DFT results

crystal & space group & system & theory & remark & highest optical phonon frequency at Γ [1/cm] \\
\hline
Ag$_2$ZnGa & I$\bar{4}$m2, tetragonal & - & MACE-MPA-0 (machine-learned potential) & without LO-TO splitting & 146 \\
YPd$_2$Al$_3$ & P6/mmm, hexagonal & +1.5% equibiaxial strain in (10$\bar{1}$0) & HISS & without LO-TO splitting & 434 \\
Hf2S & P63/mmc & +1.2% uniaxial strain along [11-20] & optPBE-vdW & without LO-TO splitting & 305 \\
MgZrCuZn & F$\bar{4}$3m, cubic & - & HISS & without LO-TO splitting & 269 \\
Cs$_5$AgCl$_4$ & I4/mmm, tetragonal & ε = +1.6% along [001], all other strain components zero & PBEsol & without LO-TO splitting & 126 \\
Ba$_4$BiAsO$_8$ & Cmmm, orthorhombic & +1.5% [100] uniaxial strain & r2SCAN & without LO-TO splitting & 654 \\
CsRbCd$_2$Bi$_2$ & P4mm, tetragonal & keeping the CsRbMg$_2$Bi$_2$ lattice & MACE-MPA-0 (machine-learned potential) & without LO-TO splitting & 104 \\
VTaCN & P31m & - & PBEsol & without LO-TO splitting & 758 \\
SrCa$_4$CdTe$_6$ & C2/m, monoclinic & - & HSE06 & without LO-TO splitting & 204 \\
BaAl$_2$PtAu & I4mm, tetragonal & - & HSE06 & without LO-TO splitting & 288 \\
ScNaTe$_2$ & P$\bar{3}$m1, trigonal & - & PET-OMat-S (machine-learned potential) & without LO-TO splitting & 245 \\
Pb$_3$SnS$_4$ & R$\bar{3}$m, rhombohedral & -1.2% equibiaxial strain in (0001) & LDA & without LO-TO splitting & 240 \\
BePbS$_2$ & C2/m, monoclinic & - & PBEsol & without LO-TO splitting & 599 \\
KCaSb & P6$_3$/mmc, hexagonal & - & PBEsol & without LO-TO splitting & 175 \\
Sc$_2$CuAl$_3$ & R$\bar{3}$m, rhombohedral & - & MACE-MPA-0 (machine-learned potential) & without LO-TO splitting & 411 \\
Ba$_2$TiOS$_3$ & Immm, orthorhombic & - & r²SCAN+D3(BJ) & without LO-TO splitting & 352 \\
Ti$_2$CSb & P6$_3$/mmc, hexagonal & - & PBEsol & without LO-TO splitting & 611 \\
MgOF & C2/m & - & vdW-DF-cx & without LO-TO splitting & 949 \\
ScPtPdIn & F-43m & - & BEEF-vdW & without LO-TO splitting & 201 \\
HfV$_5$Sn$_2$ & P$\bar{4}$m2, tetragonal & - & PBEsol & without LO-TO splitting & 293 \\
Ta$_2$Nb$_5$ & I4/mmm, tetragonal & - & HSE06 & without LO-TO splitting & 217 \\
IrCu & R-3m & - & LDA & without LO-TO splitting & 277 \\
NaIn3P2Te2 & P-4m2 & -3% biaxial strain in the (001) plane & PBEsol & without LO-TO splitting & 322 \\
W4SeTe7 & Cm & -0.8% uniaxial strain along [001] & r²SCAN+rVV10 & without LO-TO splitting & 265 \\